Computed values

r2SCAN predicts that an O atom (bonded to 1 Ga and 2 Zn; 3.01 Å from the defect) at an O vacancy holding one H (charge -1; as H on metal; the missing O was bonded to 2 Ga and 1 Zn; nearest metals Ga at 1.8 Å, Ga at 1.9 Å, Zn at 2.4 Å, Zn at 3.1 Å and Zn at 3.3 Å) in amorphous InGaZnO₄ with a low mass density of 5.24 g cm⁻³ (remark: such values missed their lab check; a learned potential made the glass; metals trap two of the electrons, and in HSE06 such forms are almost never as stable as charge +1) has a quadrupole coupling C_Q of ¹⁷O of 2.75 MHz and a field-gradient asymmetry η of 0.65.